DFT results

AgNiScF$_{6}$ (space group P-31c) / r2SCAN+U / local magnetic moment on Ni: 1.75 μB
Ag$_{3}$ClF$_{5}$ (space group C2/m) / r2SCAN / local magnetic moment on Cl: -0.09 μB
Ba$_{2}$PuAmO$_{6}$ (space group Immm) / r2SCAN+U / local magnetic moment on Pu: 3.49 μB / local magnetic moment on Am: 4.59 μB
Co$_{14}$NiGe (space group Amm2) / r2SCAN / local magnetic moment on Ni: 0.57 μB / local magnetic moment on Ge: -0.03 μB